Computed values

We ran DFT (PBEsol) on Hf4ZrTiN6 (space group C2/m) and found that its mean Zr–neighbor distance (6 nearest neighbors) is 2.273 angstrom and its mean Ti–neighbor distance (6 nearest neighbors) is 2.210 angstrom. When ordered Hf0.75Zr0.125Ti0.125N (space group Cm, monoclinic) is calculated with DFT (PBE), the mean Zr–neighbor distance (6 nearest neighbors) is 2.279 angstrom and the mean Ti–neighbor distance (6 nearest neighbors) is 2.241 angstrom. When ZrTi2N3 (space group P2/m) is calculated with DFT (PBEsol), the mean Zr–neighbor distance (6 nearest neighbors) is 2.202 angstrom. When ordered Hf0.25Zr0.25Ti0.5O2 (space group Cm, monoclinic) is calculated with DFT (PBEsol), the mean Zr–neighbor distance (6 nearest neighbors) is 2.068 angstrom and the mean Hf–neighbor distance (6 nearest neighbors) is 2.048 angstrom.